DFT results

tetragonal NiBaAsH [P4/nmm] by r2SCAN → density ρ 5.71 g/cc, formation energy ΔEcp relative to the most competing phases 16 meV/atom, atomization energy per atom 3.69 eV per atom, density of states at the Fermi level 0.43 per eV per atom